When a technetium-on-zirconium substitution (TcZr) in baddeleyite (ZrO2) (spin-polarized, total moment 2 μB at charge state -3 and 1 μB at charge state -4, not the lowest-energy structure but a metastable one at charge state -3) is calculated with DFT-r2SCAN (remark: one charge is never the lowest (negative U); one vibration describes it poorly; the host also self-traps holes; such values missed their lab check), the emission width at 0 K (hole capture at charge -4) is 0.39 eV.
When an As_2O≡Ga• centre near the interface of Al2O3 on Ga-terminated GaAs(001) (0.8 Å into the GaAs from interface 1, the upper cation-terminated (001) face of GaAs against Al2O3, total charge 0, reaction: among the atoms of Ga-H + H′2, a step that breaks Al-H and H-H and forms Ga-H and H-H) is calculated with DFT-HSE06 (remark: one path at one site in one model; a more direct path may be much lower; the start was held apart, and is no minimum; a doubtful saddle; no saddle lies above both ends; not checked against measurements), the forward barrier is 0.00 eV.
When SiC (F-43m) (in tension along [211], other stresses relaxed) is calculated with DFT-r2SCAN, the shortest Si-C distance (among the unstrained crystal's neighbours, at the highest stress) is 1.87 Å and the longest Si-C distance (among the unstrained crystal's neighbours, at the highest stress) is 2.23 Å.
We ran r2SCAN+rVV10 on a slab model of the orthorhombic Pca21 HfO2 (001) surface (free-standing, 6 cation layers) (polar axis [001], 2 HCl added to each side of the 26 Å² surface cell, positive and negative refer to the as-cut polarization) (remark: not checked against measurements; the film left that phase as it relaxed, and what it became depends on the search) and found that its excess stress per face along the cell's 5.01 Å edge (positive if tensile) is -2.57 N/m and its excess stress per face perpendicular to the cell's 5.01 Å edge (positive if tensile) is -2.29 N/m.